Calculated properties

According to LAK, an interstitial H defect in a metal/orthorhombic Hf₀.₅Zr₀.₅O₂/metal sandwich with W(001) as both electrodes (1.5 Å from the electrode's outer plane at interface 2, 7.5×10¹³ per cm²) (remark: one site in one model; not checked against measurements) has a formation energy at the electrode's Fermi level (against H2 molecules) of -0.85 eV.